Calculated properties

Q: What does PBEsol give for a vacancy of Mo next to interstitial H in 2H-MoS2 (space group P63/mmc) (2H polytype, at the measured lattice, charge -3, Cs symmetry, local vibrational mode: the highest of 3, mainly a stretch of S-H) (remark: the structure may be metastable in r2SCAN)?
A: The harmonic wavenumber is 2390 cm-1.

Task: estimate the r2SCAN result for the He_i defect in orthorhombic dinickel silicide (space group Pnma) (under 1 bar of He, if no compound forms) (remark: not checked against measurements).
Answer: log10 of the solubility in He atoms per host atom (100 °C) -72.3, log10 of the solubility in He atoms per host atom (400 °C) -43.2 and log10 of the solubility in He atoms per host atom (800 °C) -29.7